wurtzite GaN with Dy on 4.17% of the cation sites, stress-free, one quasi-random Ga46Dy2N48 cell by r2SCAN+rVV10 (remark: not checked against measurements) => longitudinal sound speed along c at open circuit 7.74 km/s